HISS run on 4H-SiC (space group P63mc), silicon vacancy, Si_h site, net magnetic moment 2 μB at q = 0 and 3 μB at q = -1, not the lowest-energy form but a metastable one at q = 0 (remark: may be a broken-symmetry spin state) finished: mass-weighted displacement ΔQ between the charge states (0/-1) = 0.68 amu^½ Å, largest displacement of an atom between the charge states (0/-1) = 0.06 Å